crystal, symmetry, case, theory, specific surface energy [J/m^2]
cubic PdAg3 (111) surface, No. 221, 7.1 Å thick, PET-OMat-S (machine-learned potential), 0.87